Calculated properties

Compound  Case  Theory  Remark  Result
splitting of Si(OSiH$_3$)(OH)F-OSiH$_3$ (model cluster for SiO$_2$) at its Si–O bond by the OH⁻ anion together with the N(CH$_3$)$_4$⁺ cation in aqueous medium  3 additional explicit water molecules, 1 M preassociated etchant, associative pathway  ωB97M-V/SMD//B3LYP-D4  this method missed its lab check  electronic energy of the reactant complex relative to the isolated reactants -103.5 kJ/mol; electronic energy of the first transition state (Si–O bond formation with 2 hydrogen transfers) with respect to the isolated reactants -56.3 kJ/mol; electronic energy change on forming the intermediate adduct from the isolated reactants -118.4 kJ/mol; electronic energy change from the isolated reactants to transition state 2 (Si-O bond dissociation) -78.2 kJ/mol; electronic energy of the post-reactive complex measured from the reactants at infinite separation -105.0 kJ/mol
the aqueous oxidation of the Si-Ge bond of SiH2(OH)-GeH3 (a cluster model of SiGe) by ClO⁻  3 further explicit waters, etchant at 1 mol/L, one-step oxidation  ωB97M-V/SMD//B3LYP-D4  this method missed its lab check  electronic energy of the reactant complex relative to the isolated reactants -45.7 kJ/mol; electronic energy of the transition state relative to the separated reactants (Si-O forms, Ge-O forms, Si-Ge breaks and O-Cl breaks) -36.3 kJ/mol; electronic energy of the post-reactive complex measured from the reactants at infinite separation -503.3 kJ/mol
the aqueous cleavage of the Al-P bond of Al(OH)2(H2O)-PH2 (a cluster model of AlP) by OH⁻  3 further explicit waters, etchant at 1 mol/L, hydrolysis  ωB97M-V/SMD//B3LYP-D4  this method missed its lab check; includes the metal's uptake of water; the metal may hold too few waters  electronic energy of the reactant complex relative to the isolated reactants -144.7 kJ/mol; electronic energy of the first transition state relative to the separated reactants (Al-P breaks) -105.8 kJ/mol; electronic energy of the intermediate relative to the separated reactants (with the bond broken and no new group other than water on the metal) -119.7 kJ/mol; ΔE$_{elec}$ of the H-transfer transition state TS2 vs. separated reactants -120.1 kJ/mol; electronic energy of the post-reactive complex measured from the reactants at infinite separation -203.8 kJ/mol
aqueous cleavage of the Si-Si bond of SiH(OSiH3)2-SiH3 (a cluster model of silicon's native oxide) by acid hydrolysis with H3O⁺  microsolvated by 3 additional H2O, c(etchant) = 1 mol/L, direct path without an adduct  ωB97M-V/SMD//B3LYP-D4  this method missed its lab check; probably too high, as the hydronium must stay beside the bond  electronic energy of the reactant complex relative to the isolated reactants -27.6 kJ/mol; electronic energy of the transition state relative to the separated reactants (Si-O forms, Si-Si breaks and 2 H transfers) 92.0 kJ/mol; electronic energy of the post-reactive complex measured from the reactants at infinite separation -139.9 kJ/mol
the aqueous cleavage of the Si-Si bond of Si(SiH3)(OH)2-SiH3 (a cluster model of silicon) by water  4 further explicit waters, in pure water, direct path with no adduct  ωB97M-V/SMD//B3LYP-D4  this method missed its lab check  electronic energy of the reactant complex relative to the isolated reactants -48.4 kJ/mol; electronic energy of the first transition state relative to the separated reactants (Si-O forms, Si-Si breaks and H transfer) 27.3 kJ/mol; ΔE$_{elec}$(separated reactants → IM, bond cleaved, new group on the centre) 15.6 kJ/mol; ΔE$_{elec}$ of the H-transfer transition state TS2 vs. separated reactants 20.9 kJ/mol; electronic energy of the post-reactive complex measured from the reactants at infinite separation -148.9 kJ/mol
the aqueous cleavage of the Si-N bond of Si(OH)3-NH2 (a cluster model of silicon nitride) by H3PO4  no further explicit waters, etchant at 1 mol/L, associative path  ωB97M-V/SMD//B3LYP-D4  this method missed its lab check  electronic energy of the reactant complex relative to the isolated reactants -77.4 kJ/mol; electronic energy of the Si–O bond-forming first transition state with respect to the separated reactants -67.7 kJ/mol; electronic energy change on forming the intermediate adduct from the isolated reactants -111.7 kJ/mol; electronic energy change from the isolated reactants to transition state 2 (Si-N bond dissociation) -68.2 kJ/mol; electronic energy of the post-reactive complex measured from the reactants at infinite separation -143.3 kJ/mol
Si–Cl bond scission via acid hydrolysis with H$_3$O⁺(aq) in the post-halogen-etch silicon model cluster Si(SiH$_3$)$_3$–Cl  etchant 1 mol dm⁻³, 1 additional explicit solvent water, direct route with no adduct  ωB97M-V/SMD//B3LYP-D4  this method missed its lab check; with so few waters the separated reactants lie too high, so the etchant seems too reactive  electronic energy of the reactant complex relative to the isolated reactants -11.4 kJ/mol
aqueous-phase Si-Si bond-breaking reaction of HF with Si(OH)$_3$-Si(GeH$_3$)$_3$ (a model compound for SiGe)  3 extra explicit H2O, [etchant] = 1 M, associative pathway  ωB97M-V/SMD//B3LYP-D4  this method missed its lab check  electronic energy of the reactant complex relative to the isolated reactants -42.4 kJ/mol; electronic energy change from the isolated reactants to the first TS (silicon–fluorine bond formation and hydrogen transfer) -14.5 kJ/mol; first-intermediate (adduct) electronic energy relative to the free reactants -33.8 kJ/mol; second-transition-state electronic energy ΔE measured from the isolated reactants (Si–Si bond scission) -9.0 kJ/mol; ΔE$_{el}$(separated reactants → IM2, bond broken and new group on the central atom) -25.1 kJ/mol; electronic energy of the third transition state (3 hydrogen transfers) with respect to the isolated reactants -3.1 kJ/mol
water attack on the Si-O bond of Si(C$_6$H$_5$)(OH)$_2$-OSiH$_3$ that cleaves it with H$_3$PO$_4$ assistance, in aqueous solution (cluster model of a low-k dielectric or silane monolayer)  3 extra explicit H2O, [etchant] = 1 M, associative pathway  ωB97M-V/SMD//B3LYP-D4  this method missed its lab check  electronic energy of the reactant complex relative to the isolated reactants -52.6 kJ/mol; electronic energy of the Si–O bond-forming first transition state with respect to the separated reactants 5.2 kJ/mol; first-intermediate (adduct) electronic energy relative to the free reactants -7.8 kJ/mol; electronic energy of TS2 (2 H transfers) relative to the separated reactants 16.3 kJ/mol; ΔE$_{elec}$ of INT2 (adduct) vs. separated reactants 10.0 kJ/mol; electronic energy of TS3 (Si–O bond cleavage and H transfer) relative to separated reactants 17.0 kJ/mol
wet-etch reaction in which HF in water breaks the Si-Si bond of silicon modeled as a SiF$_3$-SiH$_2$SiH$_3$ cluster  3 extra explicit H2O, [etchant] = 1 M, associative pathway  ωB97M-V/SMD//B3LYP-D4  this method missed its lab check  electronic energy of the reactant complex relative to the isolated reactants -27.3 kJ/mol; electronic energy of the first transition state (Si–F bond formation with 2 hydrogen transfers) with respect to the isolated reactants -25.3 kJ/mol; electronic energy change on forming the intermediate adduct from the isolated reactants -57.2 kJ/mol; ΔE(TS2) relative to separated reactants, Si-Si bond cleavage with H transfer 46.6 kJ/mol; electronic energy of the post-reactive complex measured from the reactants at infinite separation -163.1 kJ/mol
aqueous oxidation of the Si-H bond of Si-H at a corner of a ten-atom cage cut from silicon and capped with H, as on a (111) face (a cluster model of silicon) by H2O2 with F⁻  stepwise oxidation by 1 molar preassociated etchant with 3 added explicit waters  ωB97M-V/SMD//B3LYP-D4  this method missed its lab check  electronic energy of the reactant complex relative to the isolated reactants -24.6 kJ/mol; electronic energy of the first transition state (Si–O bond formation with 2 hydrogen transfers) with respect to the isolated reactants 37.8 kJ/mol; electronic energy change on forming the intermediate adduct from the isolated reactants 25.1 kJ/mol; TS2 electronic energy relative to the reactant asymptote, concerted H-O formation, Si-H and O-O cleavage with H transfer 91.0 kJ/mol; electronic energy of the post-reactive complex measured from the reactants at infinite separation -442.6 kJ/mol
Si–O bond cleavage in the low-k organosilicate cluster model Si(CH$_3$)(OH)$_2$–OSi(OH)$_3$ by HF with HCl in aqueous solution  3 additional explicit water molecules, 1 M preassociated etchant, associative pathway  ωB97M-V/SMD//B3LYP-D4  this method missed its lab check  electronic energy of the reactant complex relative to the isolated reactants -71.5 kJ/mol; electronic energy of the first transition state (Si–F bond formation with 2 hydrogen transfers) with respect to the isolated reactants -32.1 kJ/mol; first-intermediate (adduct) electronic energy relative to the free reactants -52.0 kJ/mol; ΔE$_{elec}$ of the H-transfer transition state TS2 vs. separated reactants -31.6 kJ/mol; ΔE$_{elec}$ of INT2 (adduct) vs. separated reactants -41.2 kJ/mol; electronic energy of TS3 (Si–O bond cleavage and H transfer) relative to separated reactants -34.3 kJ/mol
the aqueous oxidation of the Si-H bond of SiF3-H by H2SO5  3 further explicit waters, etchant at 1 mol/L, its parts already together, multistep oxidation  ωB97M-V/SMD//B3LYP-D4  this method missed its lab check  electronic energy of the reactant complex relative to the isolated reactants -14.9 kJ/mol; electronic energy change from the isolated reactants to the first TS (silicon–oxygen bond formation and hydrogen transfer) 9.4 kJ/mol; electronic energy change on forming the intermediate adduct from the isolated reactants -3.4 kJ/mol; TS2 electronic energy relative to the reactant asymptote, concerted H-O formation, Si-H and O-O cleavage with H transfer 54.4 kJ/mol; electronic energy of the post-reactive complex measured from the reactants at infinite separation -488.6 kJ/mol
Si–N bond scission by NH$_4$⁺/HF$_2$⁻ in water for the Si(NH$_2$)F$_2$-N(SiH$_3$)$_2$ cluster model of silicon nitride  3 additional explicit water molecules, 1 M preassociated etchant, associative pathway  ωB97M-V/SMD//B3LYP-D4  this method missed its lab check  electronic energy of the reactant complex relative to the isolated reactants -26.2 kJ/mol; electronic energy change from the isolated reactants to the first TS (silicon–fluorine bond formation and hydrogen transfer) -30.9 kJ/mol; first-intermediate (adduct) electronic energy relative to the free reactants -70.9 kJ/mol; ΔE$_{elec}$ of the H-transfer transition state TS2 vs. separated reactants -59.8 kJ/mol; ΔE$_{elec}$ of INT2 (adduct) vs. separated reactants -107.3 kJ/mol; electronic energy of transition state 3, where the silicon–fluorine bond forms, relative to infinitely separated reactants -93.3 kJ/mol
acid hydrolysis of the Si–O bond in the low-k organosilicate cluster model Si(CH$_3$)(OH)$_2$-OSiH$_3$ by aqueous H$_3$O⁺  2 extra explicit H2O, [etchant] = 1 M, associative pathway  ωB97M-V/SMD//B3LYP-D4  this method missed its lab check; probably too high, as the hydronium must stay beside the bond  electronic energy of the reactant complex relative to the isolated reactants -35.4 kJ/mol; electronic energy change from the isolated reactants to the first TS (silicon–oxygen bond formation and hydrogen transfer) 22.9 kJ/mol; electronic energy change on forming the intermediate adduct from the isolated reactants 18.4 kJ/mol; electronic energy of TS2 (Si-O bond cleavage and H transfer) relative to the separated reactants 28.0 kJ/mol; electronic energy of the post-reactive complex measured from the reactants at infinite separation -15.1 kJ/mol
nucleophilic cleavage of the Si–Br bond in Si(SiH$_3$)$_3$–Br (a cluster model for Si following a halogen etch) by the F⁻ anion in aqueous media  2 extra explicit H2O, [etchant] = 1 M, associative pathway  ωB97M-V/SMD//B3LYP-D4  this method missed its lab check  electronic energy of the reactant complex relative to the isolated reactants -27.0 kJ/mol; electronic energy change on forming the intermediate adduct from the isolated reactants -112.9 kJ/mol; electronic energy of the post-reactive complex measured from the reactants at infinite separation -117.3 kJ/mol
cleavage of the Sn–O bond in the tin-oxo resist model cluster Sn(CH$_3$)(OH)$_2$-OSn(OH)$_2$CH$_3$ by aqueous HBr  via initial addition of the incoming ligand to the metal, 1 M etchant as a preformed complex, 3 added explicit waters  ωB97M-V/SMD//B3LYP-D4  this method missed its lab check; includes the metal's uptake of water; the metal may hold too few waters; forms with a further bridge, which can be much lower, were left out  electronic energy of the reactant complex relative to the isolated reactants -114.7 kJ/mol; electronic energy of the Sn–Br bond-forming first transition state with respect to the separated reactants -108.3 kJ/mol; electronic energy change from the isolated reactants to transition state 2 (Sn-O bond dissociation) -111.2 kJ/mol; electronic energy of the post-reactive complex measured from the reactants at infinite separation -117.4 kJ/mol
the aqueous cleavage of the Si-O bond of Si(OSiH3)F2-OSiH3 (a cluster model of SiO2) by OH⁻  4 further explicit waters, etchant at 1 mol/L, associative path  ωB97M-V/SMD//B3LYP-D4  this method missed its lab check  electronic energy of the reactant complex relative to the isolated reactants -36.5 kJ/mol; electronic energy change from the isolated reactants to the first TS (silicon–oxygen bond formation and hydrogen transfer) -31.7 kJ/mol; electronic energy change on forming the intermediate adduct from the isolated reactants -137.6 kJ/mol; electronic energy change from the isolated reactants to transition state 2 (Si-O bond dissociation) -65.3 kJ/mol; electronic energy of the post-reactive complex measured from the reactants at infinite separation -128.1 kJ/mol